When VMoIrSi (F-43m) is calculated with r2SCAN (remark: metallic, and in good metals electrons carry most of the heat), the ratio of bulk modulus to shear modulus is 2.47, the longitudinal sound velocity is 6.10 km s⁻¹, the transverse acoustic velocity is 3.13 km s⁻¹, the average speed of sound is 3.51 km s⁻¹, the Debye temp. is 439 K and the κ$_L$,min is 1.2 W/m·K.
We ran r2SCAN+rVV10 on BiScS$_2$ (#1) and found that its ratio of bulk modulus to shear modulus is 2.57, its longitudinal sound velocity is 3.66 km s⁻¹, its transverse acoustic velocity is 1.85 km s⁻¹, its average speed of sound is 2.08 km s⁻¹, its Debye temp. is 211 K and its κ$_L$,min is 0.48 W/m·K.
When Cu$_6$MnTaS$_8$ (#115) is calculated with r2SCAN, the ratio of bulk modulus to shear modulus is 1.70, the longitudinal sound velocity is 4.14 km s⁻¹, the transverse acoustic velocity is 2.38 km s⁻¹, the average speed of sound is 2.64 km s⁻¹, the Debye temp. is 289 K and the κ$_L$,min is 0.67 W/m·K.
When In$_7$RhGeO$_8$ (#216) is calculated with r2SCAN, the ratio of bulk modulus to shear modulus is 2.49, the longitudinal sound velocity is 5.30 km s⁻¹, the transverse acoustic velocity is 2.71 km s⁻¹, the average speed of sound is 3.03 km s⁻¹, the Debye temp. is 363 K and the κ$_L$,min is 0.97 W/m·K.
We ran r2SCAN on CrCo$_2$Ir (#63) (remark: metallic, and in good metals electrons carry most of the heat) and found that its ratio of bulk modulus to shear modulus is 1.58, its longitudinal sound velocity is 5.34 km s⁻¹, its transverse acoustic velocity is 3.13 km s⁻¹, its average speed of sound is 3.47 km s⁻¹, its Debye temp. is 449 K and its κ$_L$,min is 1.2 W/m·K.
When Sr$_4$RhPt (#15) is calculated with r2SCAN (remark: metallic, and in good metals electrons carry most of the heat), the ratio of bulk modulus to shear modulus is 2.36, the longitudinal sound velocity is 2.98 km s⁻¹, the transverse acoustic velocity is 1.55 km s⁻¹, the average speed of sound is 1.73 km s⁻¹, the Debye temp. is 162 K and the κ$_L$,min is 0.33 W/m·K.
We ran r2SCAN on ScCu$_4$Zn$_2$ (#139) (remark: metallic, and in good metals electrons carry most of the heat) and found that its ratio of bulk modulus to shear modulus is 3.06, its longitudinal sound velocity is 4.88 km s⁻¹, its transverse acoustic velocity is 2.33 km s⁻¹, its average speed of sound is 2.62 km s⁻¹, its Debye temp. is 327 K and its κ$_L$,min is 0.93 W/m·K.
We ran r2SCAN on Sc$_4$SiS$_3$ (#139) (remark: metallic, and in good metals electrons carry most of the heat) and found that its ratio of bulk modulus to shear modulus is 1.46, its longitudinal sound velocity is 7.37 km s⁻¹, its transverse acoustic velocity is 4.41 km s⁻¹, its average speed of sound is 4.88 km s⁻¹, its Debye temp. is 550 K and its κ$_L$,min is 1.3 W/m·K.
We ran r2SCAN+rVV10 on CsKAgSb (P21/m) and found that its ratio of bulk modulus to shear modulus is 2.20, its longitudinal sound velocity is 2.64 km s⁻¹, its transverse acoustic velocity is 1.41 km s⁻¹, its average speed of sound is 1.57 km s⁻¹, its Debye temp. is 141 K and its κ$_L$,min is 0.27 W/m·K.
We ran r2SCAN+rVV10 on La3YP4 (P2/c) (remark: metallic, and in good metals electrons carry most of the heat) and found that its ratio of bulk modulus to shear modulus is 1.57, its longitudinal sound velocity is 5.49 km s⁻¹, its transverse acoustic velocity is 3.22 km s⁻¹, its average speed of sound is 3.57 km s⁻¹, its Debye temp. is 357 K and its κ$_L$,min is 0.75 W/m·K.
We ran r2SCAN on BaSrAu$_2$In$_2$ (#164) (remark: metallic, and in good metals electrons carry most of the heat) and found that its ratio of bulk modulus to shear modulus is 3.23, its longitudinal sound velocity is 2.71 km s⁻¹, its transverse acoustic velocity is 1.27 km s⁻¹, its average speed of sound is 1.43 km s⁻¹, its Debye temp. is 138 K and its κ$_L$,min is 0.31 W/m·K.
We ran r2SCAN on LaCoRhSi$_2$ (#119) (remark: metallic, and in good metals electrons carry most of the heat) and found that its ratio of bulk modulus to shear modulus is 1.71, its longitudinal sound velocity is 5.48 km s⁻¹, its transverse acoustic velocity is 3.14 km s⁻¹, its average speed of sound is 3.49 km s⁻¹, its Debye temp. is 403 K and its κ$_L$,min is 0.99 W/m·K.